First-principles data

HSE06 with spin–orbit coupling predicts that In0.875Al0.125P/In0.3125Ga0.6875As0.9375P0.0625 on InP(001) has a CBO (In0.3125Ga0.6875As0.9375P0.0625 − In0.875Al0.125P) of -0.414 eV, a VBO (In0.875Al0.125P − In0.3125Ga0.6875As0.9375P0.0625) of -0.531 eV, a theoretical E_g(In0.875Al0.125P) of 1.573 eV and a theoretical E_g(In0.3125Ga0.6875As0.9375P0.0625) of 0.628 eV.

HSE06 with spin–orbit coupling predicts that Zn0.75Cd0.25S0.75Te0.25/Zn0.5625Mg0.4375S0.25Se0.75 (substrate: GaAs(001)) has a CBO (Zn0.5625Mg0.4375S0.25Se0.75 − Zn0.75Cd0.25S0.75Te0.25) of 0.336 eV, a VBO (Zn0.75Cd0.25S0.75Te0.25 − Zn0.5625Mg0.4375S0.25Se0.75) of 0.635 eV, a theoretical E_g(Zn0.75Cd0.25S0.75Te0.25) of 1.965 eV and a theoretical E_g(Zn0.5625Mg0.4375S0.25Se0.75) of 2.936 eV.

HSE06 with spin–orbit coupling gives gallium antimonide/In0.3125Al0.6875As0.3125Sb0.6875 (substrate: GaSb(001)) a CBO (In0.3125Al0.6875As0.3125Sb0.6875 − GaSb) of 0.322 eV, a VBO (GaSb − In0.3125Al0.6875As0.3125Sb0.6875) of 0.427 eV, a theoretical E_g(GaSb) of 0.589 eV and a theoretical E_g(In0.3125Al0.6875As0.3125Sb0.6875) of 1.338 eV.

a dielectric-dependent hybrid with spin–orbit coupling gives lead metastannate/Ca0.5Pb0.5ZrO3 (substrate: YInO3(001)) (remark: this method failed a lab check: barrier for electrons) a CBO (Ca0.5Pb0.5ZrO3 − PbSnO3) of 1.738 eV.